DFT results

Task: estimate the GGA-PBEsol result for Si diffusion along the coincidence interface of Rh(111) with Si-terminated 3C-SiC(111) (4:3 supercell match, relative rotation 30°, with the strain (0.7% and 0.7%) applied to SiC) (remark: the same calculation in r2SCAN missed its lab check; an idealized interface).
Answer: relative stability of substitutional Si (energy above the lowest-energy Si state there) 0.00 eV, relative stability of the Si_Rh–V_Rh pair (energy above the most stable Si state there) 1.55 eV and ΔE_int for Si (interstitial or interstitialcy, relative to the most stable Si state there) 2.41 eV

Task: estimate the r²SCAN result for antipolar o-ZrO2 (Pbca) with 9.38% of cation sites occupied by Sc and 9.38% by V (relaxed lattice parameters and positions (zero stress), one Zr26Sc3V3O64 SQS, no configurational averaging) (remark: not checked against measurements).
Answer: shortest pseudocubic lattice parameter 5.002 angstrom, intermediate axis length of the pseudocubic unit cell 5.070 angstrom and longest cell edge in the pseudocubic setting 5.233 angstrom

Task: estimate the r²SCAN result for an In atom (bonded to 4 O and 1 H; to 5 O without the defect; 1.88 Å from the defect) at interstitial H (charge -1; as H on metal; nearest metals Ga at 1.7 Å, In at 1.9 Å, Ga at 2.8 Å, Ga at 3.0 Å and Ga at 3.0 Å) in amorphous In-Ga-Zn oxide (In:Ga:Zn = 2:3:1) (remark: not checked against measurements; a learned potential made the glass; usually not the lowest form at this charge; without the cell's charged background, about 0.2 eV higher per unit of positive charge; with the core hole its sign may differ).
Answer: initial-state ΔBE(In 1s) vs. the In mean in the defect-free film 0.11 eV and initial-state contribution to the In 1s binding energy shift, referenced to the same atom with no defect present -0.04 eV

Task: estimate the PBEsol with a finer k-mesh on r²SCAN+rVV10 geometries result for a shorted capacitor of polar (Pca21) ZrO2 (001) between Ti-ended TiN(111) electrodes (8 cation planes thick, rock-salt TiN strained to fit the film, abrupt single-domain model, polarization counted from cubic fluorite, with 1/2 O removed and 1/2 N added for each outermost cation at its top interface, polarized toward the top interface) (remark: the same calculation in HSE06 missed its lab check; a band edge is near the Fermi level in r2SCAN+rVV10, so carriers may spill into the film; electrons in the film probably pin an interface's barrier).
Answer: EC − EF at the interface that the polarisation points away from 0.73 eV, φBn at the interface where P points from the film into the electrode 0.19 eV, φBp at the interface where P points from the electrode into the film 3.14 eV and hole Schottky barrier height with polarization pointing toward the interface 3.67 eV

Q: What does harmonic transition-state theory on rev-vdW-DF2 give for SiH2SiH2* → 2 SiH2* over O-covered, Si-terminated Mo3Si(110) at an O density of 5.9 nm⁻² (surface cell area 1.35 nm²) (remark: this method missed its lab check on clean surfaces' barriers; the layer rearranges into a higher form than its reference, and a lower one may exist; the saddle has no imaginary mode on a rigid slab)?
A: The 300 °C reverse rate constant per site at unit coverages, log10(k/s⁻¹) is 8.0.

Task: estimate the r²SCAN result for a Ga atom (bonded to 4 O; 3.73 Å from the defect) at an O vacancy (charge +2; the missing O was bonded to 2 Ga and 1 Zn; nearest metals Ga at 2.0 Å, Ga at 2.3 Å, Ga at 2.6 Å, Zn at 2.7 Å and In at 3.4 Å) in amorphous 1:4:1 indium-gallium-zinc oxide (remark: not checked against measurements; a learned potential made the glass; includes a lasting rearrangement of the glass; without the cell's charged background, about 0.2 eV higher per unit of positive charge; with the core hole its sign may differ).
Answer: initial-state ΔBE(Ga 1s) vs. the Ga mean in the defect-free film 0.10 eV and initial-state contribution to the Ga 1s binding energy shift, referenced to the same atom with no defect present 0.21 eV

Q: What does GGA-PBEsol give for the band of the N-C stretch of CH3 bonded to N (mixed with the N-C stretch of CH2 bonded to C and N; C-C stretch of CH3 bonded to C; the highest in wavenumber of 3 such; one mode per cell) at the reacting site after the step N-H* + Hf(NEtMe)4 → N-Hf(NEtMe)3* + HNEtMe on AlN(10-10), with one NH2 on each top Al and one H on each top N (0.9 nm² cell) (remark: the product may have lower forms)?
A: The ν̃_harm is 1141 1/cm.

Q: What does DD-PBE0 on HSE06 geometries give for Nb substituting for Si in zinc-blende SiGe (an ordered alloy, charge -1, spin 1, about Td symmetry, nucleus: Si with 4 Ge at 2.38 to 2.40 Å, 3.96 Å from the atom with the most spin, mean of 12 alike)?
A: The Voronoi spin population of the atom is 0.016 electrons.

Task: estimate the RPBE//r²SCAN+rVV10 result for the reaction Ni* + F* + HBr(g) → NiBr* + HF(g) at a top Ni atom (originally bonded to 5 F) on NiF2(110) facet (1.20 nm² surface cell) (remark: not checked against measurements; a state may be metastable).
Answer: energy change on ligand uptake 0.16 eV

Q: What does r²SCAN+rVV10//rev-vdW-DF2 give for the reaction MoH2Cp2* → MoH2(cyclo[CCHCHCHCH])(Cp)* + H* on Si-terminated tetragonal MoSi2(112) precovered with 7.3 H per nm² (1.65 nm² cell) (remark: the same calculation in rev-vdW-DF2 missed its lab check on clean surfaces' barriers; the surface itself rearranges)?
A: The forward activation barrier from the adsorbed reactant is 1.17 eV.

Task: estimate the optB88-vdW//rev-vdW-DF2 result for the reaction HCOOH* → CHOH* + O* on Mo(321) precovered with 3.0 (CH3)3CN per nm² (1.67 nm² cell) (remark: not checked against measurements; the layer rearranges into a lower form than its reference; the layer has a lower arrangement that the search missed; the search may have missed a lower arrangement of the layer).
Answer: ΔE of reaction with adsorbates at infinite separation -1.08 eV

Q: What does r²SCAN molecular dynamics give for the recoil ejection of Cl from the surface of surface obtained by adding 8.4 Cl atoms per nm² to bare Cu(110) (momentum imparted along the outward normal to Cl lying 0.41 Å below the uppermost atom and held to the surface by 3 Cl-Cu bonds, 0.72 nm² surface cell at 0 K) (remark: this method missed its lab check on differences between elements' cohesive energies; from the kinematics of one elastic head-on hit from behind, so not a sputtering threshold)?
A: The minimum incident He ion energy to reach the recoil threshold is 9.49 eV, the minimum incident Ne ion energy to reach the recoil threshold is 3.74 eV, the minimum incident Ar ion energy to reach the recoil threshold is 3.47 eV, the minimum incident Kr ion energy to reach the recoil threshold is 4.14 eV, the minimum incident Xe ion energy to reach the recoil threshold is 5.17 eV and the incident e⁻ energy at the onset of ejection by direct momentum transfer is 53.1 keV.

Q: What does transition-state theory on ωB97M-V//r²SCAN+rVV10 give for the etch step (*O)3SiF + HF(g) → (*O)2SiF2 + *OH (HF breaking the Si-O back bond) on a-SiO2, surface OH number density = 4.1 per nm² (initial first coordination shell of one Si: F at 1.58 Å and O at 1.60, 1.61, 1.63 Å, in-plane cell area 1.45 nm²) (remark: r2SCAN+rVV10 missed its lab check on barriers; one patch of a glass that a learned potential made; one site of one small amorphous model; the reference surface relaxed to a lower form; the surface is metastable, as it has a lower form)?
A: The common logarithm of the elementary-step rate constant in s⁻¹ at 25 °C, referenced to the adsorbed state is -10.1, the common logarithm of the elementary-step rate constant in s⁻¹ at 250 °C, referenced to the adsorbed state is -0.3 and the common logarithm of the elementary-step rate constant in s⁻¹ at 600 °C, referenced to the adsorbed state is 4.9.

Q: What does LAK on r²SCAN geometries give for an In atom (neighbours O at 2.06, 2.06, 2.11, 2.22 and 2.25 Å; nearest metal Zn at 3.11 Å; 2.53 Å from the defect) at interstitial H (charge +1; as a hydroxyl; nearest metals Zn at 2.5 Å, In at 2.5 Å, In at 2.8 Å, In at 2.9 Å and Ga at 2.9 Å) in amorphous 3:1:2 indium-gallium-zinc oxide (remark: such values missed their lab check, which had only other elements; a learned potential made the glass)?
A: The ¹¹⁵In quadrupolar coupling constant C_Q is 324 MHz and the η (EFG) is 0.62.

Q: What does PBEsol + Landauer transport give for the Σ11 (7 7 10)/(1 1 14)[1-10] asymmetric tilt grain boundary in bcc W (remark: the same calculation in r2SCAN missed its lab check)?
A: The areal resistance is 1.54 fΩ m², the mean electron reflection probability for incidence from the (7 7 10) grain is 58.5 %, the mean electron reflection probability for incidence from the (1 1 14) grain is 60.0 % and the specific Landauer conductance (per unit area) is 0.3849 ×10¹⁵ S/m².

Q: What does harmonic transition-state theory on rev-vdW-DF2 give for the reaction Ni(CH2CHCH2)(Cp)* → Ni(CH2CCH2)(Cp)* + H* on Ni-terminated δ-Ni2Si(100) (axes b < a < c) precovered with 2.9 N(CH3)2 per nm² (surface cell area 1.05 nm²) (remark: this method missed its lab check on clean surfaces' barriers; the layer rearranges into a higher form than its reference, and a lower one may exist; an adsorbate's ring lies on the surface, and has nearly left its metal; may be too fast, as any rise to the separated fragments isn't counted)?
A: The log10(kf/s⁻¹) at 200 °C is 3.3, the log10(kf/s⁻¹) at 300 °C is 5.1 and the log10(kf/s⁻¹) at 400 °C is 6.4.